Computed values

crystal	system	functional	remark	¹⁷O QCC (C_Q) [MHz]
amorphous InGaZnO4 of low density (4.75 g/cm³)	O atom (bonded to 2 Ga and 1 Zn; 3.04 Å from the defect) at an O vacancy (charge 0; the missing O was bonded to 1 In, 1 Ga and 1 Zn; nearest metals Ga at 1.5 Å, In at 1.9 Å, Zn at 2.2 Å, Ga at 3.3 Å and Ga at 3.4 Å)	HSE06 on r²SCAN geometries	such values missed their lab check; a learned potential made the glass	5.62